DFT results

r²SCAN gives tetragonal AgLaF4 (P4/mmm, #123) an electron effective mass m* of 0.57 m₀. GGA-PBEsol gives rhombohedral Al3GaP3As (R3m, #160) an electron effective mass m* of 0.33 m₀. HISS predicts that triclinic C4H5N3O5 (P-1, #2) (at 2 GPa) has an electron effective mass m* of 3.73 m₀. r2SCAN+D3(BJ) predicts that triclinic arsenic trisulfide (As2S3) (P-1, #2) (+1.5% [010] uniaxial strain, lateral dimensions fixed) (remark: doubtful) has an electron effective mass m* of 0.84 m₀. AK13 gives trigonal ZnPb3S2Te2 (P3m1, #156) an electron effective mass m* of 0.76 m₀. rVV10 predicts that monoclinic Ge2H4O2SSe (Pc, #7) has an electron effective mass m* of 0.75 m₀. GGA-PBEsol gives rhombohedral strontium hexafluorotitanate (SrTiF6) (R-3m, #166) an electron effective mass m* of 4.43 m₀. r²SCAN predicts that orthorhombic IrAsTe (Pca21, #29) (uniaxial strain ∥ [010]: -1.5%) has an electron effective mass m* of 0.79 m₀. r²SCAN predicts that LuScTa2O8 (P2) (+1.5% biaxial strain in the (100) plane, other dimensions held) (remark: doubtful) has an electron effective mass m* of 2.20 m₀. GGA-PBEsol predicts that trigonal CaBa2Sb2 (P-3m1, #164) has an electron effective mass m* of 0.17 m₀. rVV10 predicts that monoclinic C10H9BrClNO2 (P21, #4) has an electron effective mass m* of 4.25 m₀. rev-vdW-DF2 gives monoclinic CdClI (P21/m, #11) (uniaxial strain ∥ [001]: +2.4%) an electron effective mass m* of 0.28 m₀.